{"compound": "K2Ag2TiS4", "space_group": "C2", "method": "OFR2", "density of states within about 0.4 eV of the Fermi energy [states/eV per atom]": 0.193, "spin polarization near the Fermi level [%]": 32.69, "maximum atom-resolved spin moment [μB]": 0.201}
{"compound": "CrB-type ScSi", "space_group": "Cmcm", "system": "+3% biaxial strain in the (100) plane", "method": "PBEsol", "density of states within about 0.2 eV of the Fermi energy [states/eV per atom]": 0.596, "mean Fermi speed [10⁵ m/s]": 3.929, "E(ε) − E(0) [meV atom⁻¹]": 20.79, "avg. in-plane stress (+ = tension) [GPa]": 5.811}
{"compound": "ordered MgPt5As1.5P0.5", "space_group": "C2", "system": "in the Mg2Ni10As3P lattice", "method": "HSE06", "theoretical VBM–CBM gap [eV]": 0.00}
{"compound": "CsScMnI6", "space_group": "P312", "system": "under biaxial strain of +3% in the (0001) plane", "method": "WC", "net magnetic moment μ [μB/atom]": 0.56}
{"compound": "ordered WVS0.5Te3.5", "space_group": "P3m1", "system": "under biaxial strain of +2% in the (0001) plane", "method": "rev-vdW-DF2", "mean atomic volume [Å3/atom]": 24.9}
{"compound": "cyclododecasulfur (S)", "system": "under biaxial strain of -3% in the (001) plane", "method": "GW (G0W0 from r2SCAN)", "theoretical minimum direct band gap [eV]": 3.589}
{"compound": "BeCu2PbS4", "space_group": "I-42m", "method": "SevenNet-0 (machine-learned potential)", "mean atomic volume [Å3/atom]": 19.4}
{"compound": "SrSiCl6", "space_group": "Fm-3m", "method": "LDA", "electron effective mass m* [mₑ]": 0.43}
{"compound": "Ru2CoNi2Al3", "space_group": "R3m", "system": "+1% [1-100] uniaxial strain", "method": "HSE06", "theoretical VBM–CBM gap [eV]": 0.00}
{"compound": "Na2I3BrF2", "space_group": "I4mm", "method": "r2SCAN+D3(BJ)", "remark": "doubtful: it includes the strain energy of another functional's geometry", "enthalpy of formation [eV/atom]": -1.44}
{"compound": "HfZnPd6", "space_group": "P4/mmm", "method": "PET-OMat-S (machine-learned potential)", "elastic stiffness coefficient c44 [GPa]": 80.90, "Voigt-Reuss-Hill Poisson ratio ν_VRH": 0.344, "polycrystalline P-wave velocity [km s⁻¹]": 4.406, "transverse wave speed c_T in a polycrystalline solid [km s⁻¹]": 2.150, "θ_D from the mean sound velocity [K]": 287.8}
{"compound": "Cs", "space_group": "Im-3m", "method": "PBEsol", "theoretical density [g/cm3]": 2.034, "mean distance to the closest neighbouring atom [Å]": 5.204, "unit-cell parameter a [Å]": 6.009, "average distance from the Cs site to its 8 nearest neighbors [Å]": 5.204, "experiment": "density = 1.9 g/cm³ (at STP), a = 6.14 Å"}
{"compound": "ordered In0.5Ga0.5P0.5Sb0.5", "space_group": "Pmmm", "method": "LDA (VWN)", "density of states within about 0.2 eV of the Fermi energy [states/eV per atom]": 0.491, "mean Fermi speed [10⁵ m/s]": 8.132}
{"compound": "Sc2NbSbO8", "space_group": "Cmmm", "method": "r2SCAN", "transverse wave speed c_T in a polycrystalline solid [km s⁻¹]": 4.419, "θ_D from the mean sound velocity [K]": 642.4}
{"compound": "ordered K0.5Li0.5NbS3", "space_group": "R3", "system": "under biaxial strain of +3% in the (10-10) plane", "method": "MACE-MPA-0 (machine-learned potential)", "mean atomic volume [Å3/atom]": 27.1}
{"compound": "ordered Tl2Cd0.5Hg0.5SiTe4", "space_group": "P-42m", "method": "HSE06", "remark": "doubtful", "extinction coefficient at 589 nm": 0.743}
{"compound": "Au3Sb", "space_group": "Pm-3m", "method": "r2SCAN", "bulk elastic modulus [GPa]": 119}
{"compound": "ZrV2NiSi2", "space_group": "R-3m", "method": "SevenNet-l3i5 (machine-learned potential)", "remark": "doubtful: it relaxed to a cell whose proportions differ from the given one's by over 8%", "enthalpy of formation [eV/atom]": -0.12}
{"compound": "C7H3F2As", "space_group": "P21/m", "method": "r2SCAN+D3(BJ)", "enthalpy of formation [eV/atom]": -0.14}
{"compound": "C8H8BrNO2", "space_group": "P21", "system": "shear strain of +6.75% between the [100] and [010] directions", "method": "DD-r2SCANH", "theoretical VBM–CBM gap [eV]": 4.83}
{"compound": "ordered FeI2.5Br0.5", "space_group": "Cm", "method": "HSE06", "net magnetic moment μ [μB/atom]": 1.25}
{"compound": "Sr2Pd3MgBi4", "space_group": "P-4m2", "method": "r2SCAN+rVV10", "remark": "doubtful", "density of states within about 0.2 eV of the Fermi energy [states/eV per atom]": 0.330}
{"compound": "CaCu3Si2", "space_group": "P63/mmc", "method": "vdW-DF-cx", "remark": "doubtful: it includes the strain energy of another functional's geometry", "enthalpy of formation [eV/atom]": -0.27}
{"compound": "CrPt6Mn", "space_group": "P4/mmm", "method": "PET-OMat-S (machine-learned potential)", "mean atomic volume [Å3/atom]": 15.0}